First-principles data

crystal & space group & case & functional & remark & result \\
\hline
monoclinic Y$_3$ONS$_2$ & C2/m & $\mathrm{Eu_{Y}}$, site 4i at 0.2 0 0.67 & r2SCAN with HSE06 band edges & - & emission width at 300 K (hole capture at charge -1) 0.39 eV \\
orthorhombic Mg$_2$SiSe$_4$ & Pnma & $\mathrm{Mg_{Si}}$ & r2SCAN with HSE06 band edges & - & emission width at 300 K (electron capture at charge -1) 0.39 eV \\
ZnInGaO4 & R3m & interstitial Ag & r2SCAN with HSE06 band edges & - & emission width at 300 K (electron capture at charge +2) 0.56 eV \\
β-TeO2 & Pbca & N on O's site, site 8c at 0.14 0.17 0.97 & r2SCAN+rVV10 with HSE06 band edges & - & emission width at 300 K (electron capture at charge 0) 0.60 eV \\
hexagonal ZnCaOS & P6$_3$mc & $\mathrm{V_{O}}$ & r2SCAN with HSE06 band edges & further charges may be stable & emission width at 300 K (electron capture at charge +1) 0.51 eV \\
orthorhombic Mg$_8$B$_5$N$_{10}$I & Imma & $\mathrm{V_{Mg}}$, site 8i at 0.2 0.25 0.03 & r2SCAN with HSE06 band edges & - & emission width at 300 K (electron capture at charge -1) 0.63 eV \\
baddeleyite-type NbON & - & $\mathrm{V_{N}}$ & r2SCAN with HSE06 band edges & further charges may be stable & emission width at 300 K (hole capture at charge +1) 0.40 eV \\
orthorhombic VMgCuO$_4$ & Cmcm & $\mathrm{Vac_{O}}$, site 8g at 0.25 0.02 0.25 & r2SCAN with HSE06 band edges & further charges may be stable & emission width at 300 K (hole capture at charge 0) 0.47 eV \\